{"formula": "ordered SiSe1.5S0.5", "sg": "I212121", "xc": "QSGW with the vertex", "QP energy gap at the vertex-corrected QSGW level [eV]": 3.03, "vertex-corrected QSGW direct band gap [eV]": 3.40}
{"formula": "Mg2GeSe3", "sg": "P-3m1", "xc": "r²SCAN", "net magnetization [Bohr magnetons per atom]": 0.00}
{"formula": "Sc2SiAs(1 1 2) surface", "sg": "I41/amd", "xc": "r²SCAN", "workfunction [eV]": 4.04}
{"formula": "BaLuGaO2Se2", "sg": "Pnma", "xc": "r2SCAN+U ΔSCF, scaled to measurement", "predicted lowest Ce³⁺ 4f → 5d excitation energy [eV]": 2.08}
{"formula": "Tl3LaO3", "sg": "C2/m", "xc": "r2SCAN+rVV10", "volume per atom [Å3/atom]": 22.0}
{"formula": "thallium(I) orthovanadate (Tl3VO4)", "sg": "P63", "xc": "r²SCAN", "volume per atom [Å3/atom]": 21.5}
{"formula": "Y3TaO7", "sg": "C2221", "xc": "HSE06", "calculated smallest direct gap [eV]": 5.43, "calculated Eg^SOC [eV]": 5.13}
{"formula": "thulium hafnate (Tm2Hf2O7)", "sg": "P1", "xc": "HSE06", "remark": "4f levels left out", "calculated band gap [eV]": 6.03}
{"formula": "BeMo2O4", "sg": "Pnma", "case": "(011) surface", "xc": "r2SCAN+U", "E_surf [J/m²]": 1.79}
{"formula": "PtSnTe", "sg": "Pca21", "case": "elements: metals", "xc": "r²SCAN", "formation energy of the most stable exchange antisite pair [eV]": 0.70}
{"formula": "Hf12O23", "sg": "P1", "xc": "DD-r2SCANH with spin-orbit coupling", "calculated band gap [eV]": 3.42}
{"formula": "Au7Zn", "sg": "I4/mmm", "xc": "r²SCAN", "net magnetization [Bohr magnetons per atom]": 0.00}